{"formula": "zinc-blende GaSb", "sg": "F-43m", "case": "Sn on Ga's site", "xc": "r2SCAN+rVV10 with HSE06 band edges", "remark": "this method missed its lab check", "highest stable charge state [e]": 1, "lower end of the stable charge-state range [e]": 0.00}
{"formula": "Ru(PF3)2_ads on ruthenium (0001)", "xc": "optB88-vdW//rev-vdW-DF2", "remark": "the same calculation in rev-vdW-DF2 missed its lab check", "formation energy relative to Ru(s), HF(g), PH3(g) and H2(g) [eV]": -4.80}
{"formula": "wurtzite ZnO with Li on 8.33% of the cation sites and Sc on 8.33% of the cation sites", "case": "stress-free, one quasi-random Zn40Li4Sc4O48 cell, single domain", "xc": "PBEsol", "remark": "not checked against measurements", "stiffness matrix element C11 [GPa]": 183, "stiffness matrix element C12 [GPa]": 111, "stiffness matrix element C13 [GPa]": 93, "stiffness matrix element C33 [GPa]": 155, "stiffness matrix element C44 [GPa]": 35}
{"formula": "polar dissociation of an isolated BF2(NH3) molecule to BF(NH3)⁺ and F⁻ by electron impact", "xc": "CCSD(T)//ωB97X-D3(BJ)", "remark": "not checked against measurements", "thermodynamic threshold energy at 0 K [eV]": 9.34}